GeO2/Ge(001) structure after nitridation, Ge atom (bonded to 1 H at 1.51 Å and 3 O at 1.74 to 1.76 Å; 5.1 Å into the amorphous GeO2 from the interface) in a stack
functional: r2SCAN ΔSCF on HSE06 geometries
remark: atoms' shifts narrowly missed their lab check; one small model of the interface; includes this model's interface dipole
Ge 2p core-electron binding energy shift (ΔCEBE), with the average inside the germanium set to zero: 1.89 eV

gaseous diiodosilane (SiH2I2), I atom (bonded to Si; one of 2 alike), isolated molecule
functional: PBEsol ΔSCF on r2SCAN+rVV10 geometries
I 3d5/2 CEBE (vs. vacuum, calibrated to one measured line): 626.65 eV
I 3d5/2 binding energy shift relative to I bonded to H in gas-phase HI: -0.91 eV

monoclinic (P21/c) HfO2 with In on 6.25% of the cation sites and compensating vacancies on 1.56% of the O sites, stress-free, one quasi-random Hf30In2O63 cell
functional: HSE06
remark: not checked against measurements
average ion-clamped dielectric constant ε∞: 4.23

Al2O3/Si(001), O atom (bonded to 2 Al at 1.70 Å with an angle of 136°; 3.6 Å into the amorphous Al2O3 from the interface) in a stack
functional: PBEsol ΔSCF on HSE06 geometries
remark: atoms' shifts narrowly missed their lab check; one small model of the interface
oxygen 1s binding energy minus its average over the interior of the amorphous Al2O3 layer: -1.55 eV
ΔEB(O 1s, initial state) relative to the amorphous Al2O3 interior mean: -1.51 eV
ΔBE(O 1s) from final-state screening (vs. a-Al2O3 interior average): -0.04 eV